formula, symmetry, system, theory, result
AuCoSi2(010) surface, "Pmn21, no. 31", 5.5 Å thick film, SevenNet-l3i5 (machine-learned potential), surface energy 0.84 J/m²
GeHf2, -, "film, in (101) orientation,, ≈8-Å-thick layer", DFT-PBEsol, computed band gap 0.00 eV
NaNdS2(11-20) surface, "R-3m, no. 166", 4.1 Å thick film, DFT-r2SCAN, ionization energy 5.22 eV
antiperovskite Ca3PbO, Pm-3m, "Cl substituting for O, 1 in 7", DFT-r2SCAN, computed widest gap near the Fermi level 0.221 eV; computed gap between filled and empty levels 0.000 eV